First-principles data

When Pt<sub>3</sub>Li<sub>2</sub> [P-3m1, #164] (cell parameters taken from Pt<sub>3</sub>Ag<sub>2</sub>) is calculated with r²SCAN+SOC, the computed energy gap is 0.00 eV.

When RbKAgNbO<sub>4</sub> [I-4, #82] is calculated with GGA-PBEsol, the volume is 19.7 Å³/atom.

We ran AM05 on Ru<sub>2</sub>Si [P-62m, #189] and found that its density of electronic states g(E) within roughly 0.2 eV on either side of the Fermi level is 0.761 states/eV per atom.

We ran GGA-PBEsol on Sc<sub>4</sub>ZrO<sub>4</sub> [I4/m, #87] and found that its lowest zone-centre optic mode frequency (negative when imaginary) is 176.6 1/cm, its 300 K lattice-scattering resistivity in the basal plane is 29.19 μΩ·cm, its phonon-limited resistivity along the c axis at 300 K is 55.86 μΩ·cm, its electron-phonon coupling parameter is 0.549 and its electron mean free path (EMFP) at 300 K is 3.902 nm.

When AgAl<sub>6</sub> [C2/m, #12] (cell parameters taken from CuAl<sub>6</sub>) is calculated with r²SCAN, the computed energy gap is 0.00 eV.

When Nb<sub>5</sub>Mo [Cmmm, #65] ([010] axis strained uniaxially by -3.6%) is calculated with r²SCAN+SOC, the volume is 17.5 Å³/atom.

When LiSr<sub>2</sub>CuO<sub>4</sub> [P4/mmm, #123] is calculated with optB86b-vdW, the lowest zone-centre optic mode frequency (negative when imaginary) is 114.4 1/cm.

We ran GGA-PBEsol on MgCdSn2P4 [I-4] (remark: without LO-TO splitting) and found that its highest optical phonon frequency at Γ is 360 1/cm.